First-principles data

When a bilayer of GaSe-type GaInSe2 (Se-Ga-In-Se from the bottom) on GaSe-type GaInSe2 (Se-In-Ga-Se from the bottom) in AbbA AbbA stacking (sites lettered from the bottom, anions in capitals) is calculated with HSE06-D3(BJ) on r²SCAN+rVV10 geometries (remark: not checked against measurements; sensitive to the layer spacing, which this method didn't relax), the relative stacking energy (AbbA BccB set to zero) is 122.18 meV per unit cell. We ran r²SCAN+rVV10 on the reaction O-GeF3* + H2O → O-GeF2(OH)* + HF (co-reactant's ligand exchange; following O-H* + GeF4 → O-GeF3* + HF; the grafted Ge is bonded to one O of the surface) on α-cristobalite SiO2(101) with 4.9 single silanols per nm² (1.63 nm² cell) and found that its vacuum-referenced highest occupied level of the unreacted slab is -8.31 eV, its lowest unoccupied energy level of the starting slab with respect to vacuum is -2.73 eV and its change in outward dipole moment per cell from the initial surface to the transition state is -0.43 e Å. We ran RPBE//rev-vdW-DF2 on the reaction Ni(iPr-dad)2(g) + 12 NH3(g) → Ni(s) + 16 HCN(g) + 26 H2(g) (iPr-dad: 1,4-diisopropyl-1,4-diazabutadiene) (remark: this method missed its lab check, putting depositions too far uphill) and found that its ZPE-uncorrected reaction energy (electronic energies only) is 31.71 eV, its Δ$_r$G at 200 °C, p$_i$ = 1 bar for every gas is 6.37 eV, its Δ$_r$G at 300 °C, p$_i$ = 1 bar for every gas is 2.40 eV and its Δ$_r$G at 400 °C, p$_i$ = 1 bar for every gas is -1.64 eV. We ran r²SCAN ΔSCF on r²SCAN+rVV10 geometries on a surface Hf atom (bonded to 7 O; 2.6 Å below the adsorbate-free surface's top heavy atom) beside intact adsorbed Ta(NMe2)5 on a-HfO$_2$ (6.7 OH/nm²) (adsorbed at a surface density of 0.84 × 10¹⁴ per cm²) (remark: its lab check passed, but had no case like this; one small patch, and a learned potential made the glass; its calibration, in a metal, may not carry over; a bond of the surface opens; less sure for a transition metal in a compound) and found that its Hf 4f7/2 core ionization energy (relative to the vacuum level of the surface with no adsorbate, calibrated using one experimental peak) is 21.05 eV. We ran rev-vdW-DF2 on the reaction SiH3N(CH3)2* → N(CH3)2* + SiH3* on Si-terminated MnP-type RhSi(011) (axes b < a < c) precovered with 3.8 N(CH3)2 per nm² (1.58 nm² cell) (remark: this method missed its lab check on clean surfaces' barriers; the layer rearranges into a higher form than its reference, and a lower one may exist; any barrier to entering the layer is left out; only an estimate, as no saddle converged) and found that its apparent activation barrier, referenced to the gas-phase reactant is -0.08 eV. When Pt_2 on clean InP(110) (most stable isomer identified, with any surface reaction) is calculated with r²SCAN+rVV10 (remark: this method missed its lab check; an atom lies within the surface; may include a change of the surface itself; it reacts with the surface, and a lower structure may well be missing), the E$_b$/n relative to isolated adatoms (positive = attractive) is 0.12 eV. We ran PBE0-D3(BJ)/SMD//B3LYP-D4 on H$_3$O⁺-assisted hydrolysis of Ge(OH)–OGeOH (a cluster mimicking GeO) at the Ge–O bond in water (extra explicit waters: 3, etchant: 1 M, mechanism: associative) (remark: this method missed its lab check) and found that its ΔG of the product complex vs. separated reactants (25 °C) is -6.4 kJ/mol. We ran r2SCAN on an In atom (with a share of the trapped electrons; neighbours O at 2.10, 2.13, 2.15 and 2.26 Å; nearest metal In at 2.67 Å; 4.56 Å from the defect) at interstitial H (charge -1; as a hydroxyl; nearest metals In at 2.6 Å, Zn at 2.6 Å, In at 2.6 Å, In at 2.9 Å and Zn at 2.9 Å) in a-In-Zn-O (cation ratio In:Zn = 1:1) (remark: not checked against measurements; a learned potential made the glass; metals trap two of the electrons, and in HSE06 such forms are almost never as stable as charge +1; includes a lasting rearrangement of the glass; without the cell's charged background, about 0.2 eV higher per unit of positive charge; with the core hole its sign may differ) and found that its initial-state contribution to the In 1s binding energy shift from the average over In atoms in the defect-free film is 0.12 eV and its In 1s binding energy shift without final-state effects, relative to the same atom in the absence of the defect is 0.14 eV.